Computed values

- CO overlayer on the Al/Cu-terminated θ-CuAl2(101) surface, 1.41 nm² cell: r2SCAN+rVV10//rev-vdW-DF2 (remark: not checked against measurements) mean adsorption energy per adsorbate (negative if bound) (0.7 per nm²) -0.74 eV, mean adsorption energy per adsorbate (negative if bound) (4.3 per nm²) -1.01 eV
- NO* on Al/Cu-terminated η2-CuAl(001) (b < c < a), 1.23 nm² cell: r2SCAN+rVV10//rev-vdW-DF2 (remark: not checked against measurements) mean adsorption energy per adsorbate (negative if bound) (0.8 per nm²) -2.60 eV